First-principles data

1. 2H-SnS2 (P-3m1): rev-vdW-DF2 directionally averaged hole effective mass (harmonic mean) 0.776 m0
2. Cs3TlCd2Ti2O8 (P-4): DFT-r2SCAN (remark: doubtful) directionally averaged hole effective mass (harmonic mean) 2.014 m0
3. ordered W0.5Mo0.5S1.5Se0.5 (Pm, monoclinic), freestanding sheet, 1L: rev-vdW-DF2 directionally averaged hole effective mass (harmonic mean) 0.530 m0
4. Rb2MgSnTe4 (I-42m, tetragonal): DFT-r2SCAN directionally averaged hole effective mass (harmonic mean) 0.746 m0, isotropic shear modulus μ (Hill approximation) 10.68 GPa, E_Hill 26.62 GPa, elastic constant C11 29.89 GPa, elastic constant C12 10.11 GPa, elastic constant C13 7.84 GPa
5. Na4NiPtSe4 (Cm, monoclinic): DFT (LDA) (remark: doubtful: the gap is so narrow that the bands may be inverted) directionally averaged hole effective mass (harmonic mean) 1.806 m0
6. CsCrTe2 (R-3m, rhombohedral): DFT-PBEsol directionally averaged hole effective mass (harmonic mean) 0.503 m0, isotropic shear modulus μ (Hill approximation) 21.16 GPa, E_Hill 53.19 GPa, elastic constant C11 67.53 GPa, elastic constant C12 18.59 GPa, elastic constant C13 22.69 GPa
7. LiAuBr2 (R-3m, rhombohedral): PBEsol+D3 (remark: doubtful: it relaxed to a cell whose proportions differ from the given one's by over 8%) directionally averaged hole effective mass (harmonic mean) 1.105 m0
8. TlHgInBrCl5 (P1, triclinic): LAK directionally averaged hole effective mass (harmonic mean) 0.976 m0
9. ScIn2CrO6 (R3, rhombohedral): DFT-PBEsol (remark: doubtful) directionally averaged hole effective mass (harmonic mean) 3.866 m0
10. CoO8Cl2 (R-3, rhombohedral): HISS (remark: doubtful: differences from other cells or methods may come from unequal k-meshes, smearings or other settings) directionally averaged hole effective mass (harmonic mean) 4.362 m0
11. AcBr2I (Cmcm, orthorhombic): TASK directionally averaged hole effective mass (harmonic mean) 1.026 m0
12. ordered Rb0.5K0.5AgTe (P-3m1, trigonal): DFT-PBEsol directionally averaged hole effective mass (harmonic mean) 0.112 m0, isotropic shear modulus μ (Hill approximation) 15.82 GPa, E_Hill 39.72 GPa, elastic constant C11 77.01 GPa, elastic constant C12 34.74 GPa
13. Ga2Sc3InN6 (P1, triclinic): SOGGA11 directionally averaged hole effective mass (harmonic mean) 3.292 m0
14. BiAl2BO6 (C2): DFT-PBEsol (remark: doubtful) directionally averaged hole effective mass (harmonic mean) 2.853 m0
15. K2CeCuAgS4 (Cm, monoclinic): DFT-r2SCAN (remark: doubtful) directionally averaged hole effective mass (harmonic mean) 1.081 m0
16. Mg2Al3GaS4Se4 (P1): DFT-r2SCAN (remark: doubtful) directionally averaged hole effective mass (harmonic mean) 1.414 m0
17. Rb2TlBr3 (Immm, orthorhombic): DFT-r2SCAN (remark: doubtful) directionally averaged hole effective mass (harmonic mean) 1.139 m0
18. BaCa2Br6 (P-31m, trigonal): DFT-PBEsol (remark: doubtful) directionally averaged hole effective mass (harmonic mean) 1.588 m0
19. ordered CuAl0.75Ga0.25Se0.5Te1.5 (P1, triclinic): DFT-r2SCAN (remark: doubtful: the gap is so narrow that the bands may be inverted) directionally averaged hole effective mass (harmonic mean) 0.510 m0
20. LaScV2O8 (I-4m2, tetragonal): PBEsol+U (remark: doubtful) directionally averaged hole effective mass (harmonic mean) 1.414 m0
21. Cs2SnBr4I2 (I4/mmm, tetragonal): DFT-PBEsol (remark: doubtful) directionally averaged hole effective mass (harmonic mean) 0.886 m0
22. La2YScO6 (R3, rhombohedral): LAK directionally averaged hole effective mass (harmonic mean) 1.632 m0, mixing energy relative to LaYO3 and LaScO3 in the R-3 structure 6.362 meV per atom
23. Ba2As5P (Cm): TPSS directionally averaged hole effective mass (harmonic mean) 0.471 m0
24. ordered Si2.5Ge0.5SnC (Cm, monoclinic): DFT-r2SCAN directionally averaged hole effective mass (harmonic mean) 0.200 m0, mixing energy relative to Si5Ge3Sn2 and Si5C3Sn2 in the Cm structure 3.845 meV per atom
25. SrCuO6I (P312): DFT-HSE06 (remark: doubtful) directionally averaged hole effective mass (harmonic mean) 5.808 m0
26. Sc4N2Se3 (C2/m): DFT-PBEsol (remark: doubtful) directionally averaged hole effective mass (harmonic mean) 0.675 m0
27. Cs2RbNa15As6 (P31m): TASK directionally averaged hole effective mass (harmonic mean) 1.012 m0, median ħω of optical transitions 4.776 eV
28. ordered In0.25Al0.25Ga0.5P0.75Sb0.25 (Pm, monoclinic): DFT-r2SCAN directionally averaged hole effective mass (harmonic mean) 0.175 m0, isotropic shear modulus μ (Hill approximation) 41.89 GPa, E_Hill 105.3 GPa, mixing energy relative to InGa3P3Sb and InAl3P3Sb in the Pm structure -14.21 meV per atom, Voigt-Reuss-Hill Poisson ratio ν_VRH 0.257, Vickers hardness (empirical model) 6.326 GPa
29. ordered Al0.5Ga0.5GeS3 (P312, trigonal): BEEF-vdW directionally averaged hole effective mass (harmonic mean) 1.139 m0, median ħω of optical transitions 5.410 eV
30. Y2TaBiO8 (I-4m2): DFT-r2SCAN (remark: doubtful) directionally averaged hole effective mass (harmonic mean) 2.103 m0
31. NaAg3ZrSeS3 (R3m, rhombohedral): GAM directionally averaged hole effective mass (harmonic mean) 0.872 m0, isotropic shear modulus μ (Hill approximation) 10.25 GPa, E_Hill 26.74 GPa, frequency of the highest optical mode at Γ in the computed cell 336.7 1/cm, mixing energy relative to NaAg3ZrSe4 and NaAg3ZrS4 in the P-43m structure -0.715 meV per atom, Voigt-Reuss-Hill Poisson ratio ν_VRH 0.304
32. BeHgS2 (Pmn21, orthorhombic): DFT-r2SCAN directionally averaged hole effective mass (harmonic mean) 0.965 m0, isotropic shear modulus μ (Hill approximation) 32.34 GPa, E_Hill 84.28 GPa, frequency of the highest optical mode at Γ in the computed cell 558.3 1/cm, Voigt-Reuss-Hill Poisson ratio ν_VRH 0.303, longitudinal acoustic velocity (polycrystalline average) 4.421 km/s